| Compound | Symmetry | Method | Result |
|---|---|---|---|
| B4O12Sc3Y | P-1 | r²SCAN | mean Bader charge (Y) 2.33 e; mean Bader charge (Sc) 2.19 e; mean Bader charge (B) 2.42 e; mean Bader charge (O) -1.55 e |
| C28H26N2Te2 | P-1 | r2SCAN+rVV10 | mean Bader charge (C) -0.04 e; mean Bader charge (H) 0.04 e; mean Bader charge (N) -0.61 e; mean Bader charge (Te) 0.73 e |
| CeH2I4Y | P-6m2 | r2SCAN+rVV10 | mean Bader charge (Ce) 1.76 e; mean Bader charge (Y) 1.94 e; mean Bader charge (H) -0.63 e; mean Bader charge (I) -0.61 e |
| La-Ni-Sn compound La4NiSn2 | P21/m | r²SCAN | mean Bader charge (La) 1.17 e; mean Bader charge (Ni) -1.22 e; mean Bader charge (Sn) -1.72 e |
| AgAs3Ge2 | Cc | r²SCAN | mean Bader charge (Ag) 0.10 e; mean Bader charge (Ge) 0.49 e; mean Bader charge (As) -0.36 e |
| (NH4)4(UO2)2(C2O4)3(SCN)2·2H2O | P-1 | r2SCAN+rVV10 | mean Bader charge (U) 3.08 e; mean Bader charge (C) 1.43 e; mean Bader charge (O) -1.18 e; mean Bader charge (N) -1.27 e; mean Bader charge (H) 0.53 e; mean Bader charge (S) 0.30 e |
| C4H32Ca3O26P2 | P-1 | r2SCAN+rVV10 | mean Bader charge (Ca) 1.68 e; mean Bader charge (H) 0.60 e; mean Bader charge (C) 0.81 e; mean Bader charge (P) 3.64 e; mean Bader charge (O) -1.33 e |
| NiO14P5 | P21/c | r2SCAN+U | mean Bader charge (Ni) 1.52 e; mean Bader charge (P) 3.88 e; mean Bader charge (O) -1.49 e |
| AuNaO8S2 | P21/c | r²SCAN | mean Bader charge (Na) 0.92 e; mean Bader charge (Au) 1.35 e; mean Bader charge (S) 4.02 e; mean Bader charge (O) -1.29 e |
| yttrium magnesium platinum silicide (Y3Mg3PtSi2) | P-62m | r²SCAN | mean Bader charge (Y) 1.61 e; mean Bader charge (Mg) 1.47 e; mean Bader charge (Pt) -3.99 e; mean Bader charge (Si) -2.63 e |
| Mg-Cu-Al compound Mg2Cu2Al | Immm | r²SCAN | mean Bader charge (Mg) 1.55 e; mean Bader charge (Cu) -1.91 e; mean Bader charge (Al) 0.71 e |
| cesium rubidium neptunium fluoride (CsRb2NpF8) | I-4m2 | r2SCAN+U | mean Bader charge (Cs) 0.93 e; mean Bader charge (Rb) 0.92 e; mean Bader charge (Np) 3.08 e; mean Bader charge (F) -0.73 e |
| V5P3 | P63/mcm | r²SCAN | mean Bader charge (V) 0.97 e; mean Bader charge (P) -1.61 e |
| cesium mercury indium bromide (Cs2HgIn2Br6) | P-1 | r2SCAN+rVV10 | mean Bader charge (Cs) 0.85 e; mean Bader charge (Hg) -0.02 e; mean Bader charge (In) 1.02 e; mean Bader charge (Br) -0.62 e |
| Li3Ba2HgSb4 | P-4m2 | r2SCAN+rVV10 | mean Bader charge (Li) 0.86 e; mean Bader charge (Ba) 1.30 e; mean Bader charge (Hg) -0.34 e; mean Bader charge (Sb) -1.21 e |
| Sc-Zr compound ScZr2 | P6/mmm | r²SCAN | mean Bader charge (Sc) 1.32 e; mean Bader charge (Zr) -0.66 e |
| Ta-Nb-Rh compound TaNb6Rh | Amm2 | r²SCAN | mean Bader charge (Ta) 0.21 e; mean Bader charge (Nb) 0.19 e; mean Bader charge (Rh) -1.38 e |
| Fe-Ni-Pd compound Fe3NiPd12 | P4/mmm | r²SCAN | mean Bader charge (Fe) 0.85 e; mean Bader charge (Ni) 0.39 e; mean Bader charge (Pd) -0.25 e |
| Ag-Ga-Al compound Ag2Ga4Al3 | C2/m | r²SCAN | mean Bader charge (Ag) -0.62 e; mean Bader charge (Ga) -0.34 e; mean Bader charge (Al) 0.87 e |
| Sc-Ta-Ir compound ScTa2Ir9 | P4/mmm | r²SCAN | mean Bader charge (Sc) 1.65 e; mean Bader charge (Ta) 1.79 e; mean Bader charge (Ir) -0.58 e |
| C2Mg3Ni9P | P-3m1 | r²SCAN | mean Bader charge (Mg) 1.60 e; mean Bader charge (Ni) -0.21 e; mean Bader charge (C) -1.09 e; mean Bader charge (P) -0.75 e |
| Sc-Ga-Al compound Sc5Ga5Al2 | C2/m | r²SCAN | mean Bader charge (Sc) 1.39 e; mean Bader charge (Ga) -1.59 e; mean Bader charge (Al) 0.51 e |
| La-Al compound La8Al | I4/mmm | r²SCAN | mean Bader charge (La) 0.18 e; mean Bader charge (Al) -1.44 e |
| Pd-Cu-Au compound Pd2CuAu4 | C2/m | r²SCAN | mean Bader charge (Pd) 0.03 e; mean Bader charge (Cu) 0.41 e; mean Bader charge (Au) -0.12 e |
| FrP5 | Pmc21 | r2SCAN+rVV10 | mean Bader charge (Fr) 0.79 e; mean Bader charge (P) -0.16 e |
| HfZrAgAu | P4mm | r²SCAN | mean Bader charge (Hf) 0.96 e; mean Bader charge (Zr) 1.03 e; mean Bader charge (Ag) -0.64 e; mean Bader charge (Au) -1.19 e |
| titanium tantalum carbide (TiTa2C3) | Immm | r²SCAN | mean Bader charge (Ti) 1.77 e; mean Bader charge (Ta) 2.04 e; mean Bader charge (C) -1.95 e |
| GeP4 | P21/c | r²SCAN | mean Bader charge (Ge) 0.63 e; mean Bader charge (P) -0.16 e |
| AuKSeTe2Zr | P21/m | r2SCAN+rVV10 | mean Bader charge (K) 0.80 e; mean Bader charge (Au) -0.30 e; mean Bader charge (Zr) 1.88 e; mean Bader charge (Te) -0.74 e; mean Bader charge (Se) -0.91 e |
| FeTi4(PO4)6 | P-1 | r2SCAN+U | mean Bader charge (Fe) 1.58 e; mean Bader charge (Ti) 2.51 e; mean Bader charge (P) 3.91 e; mean Bader charge (O) -1.46 e |
| C10H8Cu2N8 | P21/c | r2SCAN+rVV10 | mean Bader charge (Cu) 0.80 e; mean Bader charge (C) 0.20 e; mean Bader charge (N) -0.54 e; mean Bader charge (H) 0.08 e |
| Ag2BBaS4 | I-42m | r²SCAN | mean Bader charge (Ag) 0.43 e; mean Bader charge (Ba) 1.48 e; mean Bader charge (B) 1.65 e; mean Bader charge (S) -1.00 e |